Calculated properties

Within r2SCAN+rVV10, the band of the wag of H bonded to Ru and Si (the higher in wavenumber of 2 such; one mode per cell) at the reacting site before the step Cl* + SiH3* → SiH3Cl (earlier: SiH3Cl dissociates at its bond to Cl) on bare Ru(0001) surface (1.0 nm² cell) (remark: not checked against measurements) is found to have an integrated IR absorption intensity per cell, polarised along the surface normal of 0.0 km/mol. the reaction RuH2(PF3)4* → RuH2(PF3)3* + PF3* on Al-terminated RuAl(100) precovered with 4.3 C2H5 per nm² (1.61 nm² cell) was studied in r2SCAN+rVV10//rev-vdW-DF2 (remark: the same calculation in rev-vdW-DF2 missed its lab check on clean surfaces' barriers; an adsorbed state may be short-lived; only a state on top of the layer, and a chemisorbed one may have been missed; the barrier may be too high, as the path starts above the reactants' lowest state), where its activation energy from the adsorbed reactant equals 1.49 eV. A Zn atom (neighbours O at 1.94, 1.94, 1.99 and 2.15 Å; nearest metal Ga at 2.98 Å) in amorphous 1:3:2 indium-gallium-zinc oxide (defect-free, quenched sample 8) was studied in LAK ΔSCF on r2SCAN geometries (remark: not checked against measurements; a learned potential made the glass), where its ΔBE(Zn 2p) relative to the Zn mean in the defect-free film equals 0.08 eV. Within optB86b-vdW on r2SCAN geometries, Cd on C's site in Ti2AlC in P63/mmc (remark: not checked against measurements) is found to have a dissolution energy of Cd with bulk Cd and diamond as reference states of 7.76 eV. Within LAK on r2SCAN geometries, an O atom (bonded to 1 In and 2 Ga; 3.51 Å from the defect) (the higher in coupling of 2 such) at an O vacancy (charge +2; the missing O was bonded to 2 In and 1 Ga; nearest metals In at 1.6 Å, Ga at 2.6 Å, In at 2.6 Å, Ga at 3.1 Å and Ga at 3.6 Å) in amorphous In-Ga-O with In:Ga = 1:2 (remark: such values missed their lab check; a learned potential made the glass; includes a lasting rearrangement of the glass) is found to have a C_Q(¹⁷O) of 4.31 MHz. Within r2SCAN+rVV10, the etch step *Ga + *SbH2 + HBr(g) → *Ga-Br + SbH3(g) (HBr turning SbH2 into SbH3; once the site has reacted with 2 HBr) on bare GaSb(110) (1.58 nm² cell) (remark: not checked against measurements) is found to have an E_ads = E(surface + reactant) − E(surface) − E(reactant) of -0.53 eV, a ΔE (separated reactants → separated products) of 0.57 eV, an overall reaction energy at the best site identified (reactants and products both separated) of -0.43 eV and a relative energy of the adsorbed product state (separated reactants = 0) of -0.19 eV. Within PBEsol on HSE06 geometries, a F_O-F_O pair in zircon-type hafnium silicate (charge +1, spin 1/2, about C2 symmetry, nucleus: O with 1 Si at 1.63 Å and 2 Hf at 2.13 to 2.31 Å, 3.22 Å from the atom with the most spin, mean of 2 alike) (remark: this charge is never the stable one) is found to have a ¹⁷O isotropic hyperfine coupling constant of -6.30 MHz, a ¹⁷O anisotropic hfi parameter (A∥ − a)/2 of -1.27 MHz and a spin density integrated over the atom's Voronoi cell of 0.015 electrons. Within ωB97M-V/SMD//B3LYP-D4, the first transition state in the aqueous cleavage of the Si-O bond of Si(CH3)2(OH)-OSi(OH)3 (a cluster model of a low-k organosilicate) by OH⁻ with N(CH3)4⁺ (3 further explicit waters, etchant at 1 mol/L, its parts already together, associative path; at this point: Si-O forms and H transfer) is found to have a WBI of the Si–O bond to the leaving group of 0.68, an intrinsic atomic orbital (IAO) charge on the Si center of 1.66 e, a leaving-oxygen IAO charge of -1.01 e and a Wiberg bond index of the forming Si–O bond of 0.23.